Task: estimate the r2SCAN+U result for La2CoMnO6 (P21/c).
Answer: m_h at 2° to [100] 0.91 m_0, hole effective mass along the b axis 0.93 m_0 and hole effective mass at 2 degrees from the direction perpendicular to the ab plane 1.5 m_0

Task: estimate the r2SCAN result for CaSe₂O₆ (No. 14).
Answer: hole effective mass at 16° from the a* axis 2.2 m_0, hole effective mass along the b axis 3.8 m_0 and hole effective mass at 16° from the c axis 7.7 m_0

Q: What does r2SCAN give for RbSbClF₃ (No. 2)?
A: The effective mass of holes at 12° to the b-axis is 3.3 m_0, the hole effective mass at 23° from the a* axis is 7.7 m_0 and the hole effective mass at 4 degrees from the direction perpendicular to the ab plane is 17 m_0.

Task: estimate the r2SCAN result for Li6BeZrF12 (I41/amd).
Answer: m_h (∥ ab) 19 m_0 and hole effective mass along [001] 13 m_0

Task: estimate the r2SCAN result for UPr₂S₅ (No. 62).
Answer: hole effective mass along the b axis 1.3 m_0, hole effective mass along [001] 7.0 m_0 and hole effective mass along the a axis 25 m_0

Task: estimate the r2SCAN+rVV10 result for Ga₂TeSeS (No. 9).
Answer: hole effective mass at 9° from the c axis 0.31 m_0, hole effective mass at 9° from the a* axis 1.6 m_0 and hole effective mass along the b axis 2.5 m_0

Q: What does r2SCAN+rVV10 give for Y₂SmTl₃Se₆ (No. 12)?
A: The m_h* (⊥ ab plane) is 0.17 m_0, the hole effective mass along the a axis is 0.43 m_0 and the hole effective mass along the b axis is 0.43 m_0.

Task: estimate the r2SCAN result for CsC4O3N2H4I (P-1).
Answer: hole effective mass along the b axis 1.2 m_0 and m_h at 6° to [100] 25 m_0

Q: What does r2SCAN+rVV10 give for Cs2Rb5O2Br3 (I4/mmm)?
A: The m_h (∥ ab) is 1.1 m_0.

Task: estimate the r2SCAN+rVV10 result for LiSrSeBr (R-3m).
Answer: m_h (∥ ab) 1.4 m_0 and hole effective mass along [001] 46 m_0

Task: estimate the r2SCAN+rVV10 result for AlZn₂CuTe₄ (No. 121).
Answer: m_h (∥ ab) 0.57 m_0 and hole effective mass along [001] 0.55 m_0

Task: estimate the r2SCAN+rVV10 result for CuTe2Cl (P21/c).
Answer: hole effective mass at 12° from the c axis 0.82 m_0, hole effective mass along the b axis 1.4 m_0 and hole effective mass at 12° from the a* axis 3.5 m_0